{"formula": "unsupported (011) nanosheet comprising 8 cationic layers of m-HfO2 (P21/c)", "case": "surface loading of 1 NH3 for every 37 Å² of each face", "xc": "r²SCAN+rVV10", "remark": "not checked against measurements", "diagonal component of the surface stress tensor along the 5.09 Å cell edge (tension positive) [N/m]": -2.53, "transverse surface stress (90° to the 5.09 Å cell axis, tensile > 0) [N/m]": 1.94, "shear surface stress abs(f12) (axis 1 along the 5.09 Å lattice vector) [N/m]": 0.04}